Simulation summary

wurtzite aluminium nitride, Y–N defect pair (Y_{Al}–N_{i}), charge 0, spin 1/2, about Cs symmetry, nucleus: N with 1 N at 1.34 Å, 2 Al at 1.79 to 1.91 Å and 1 Y at 2.29 Å, part of the defect and with the most spin, mean of 2 alike; hybrid DFT (HSE06); ¹⁴N Fermi contact hyperfine constant 11.7 MHz; ¹⁴N dipolar HFCC A_dip (A∥ = A_iso + 2A_dip) 21.2 MHz; ¹⁴N quadrupole coupling constant e²qQ/h -4.30 MHz; EFG asymmetry parameter η 0.39; local spin population from Voronoi analysis 0.397 electrons; integrated s spin density inside the atomic PAW sphere 0.009 electrons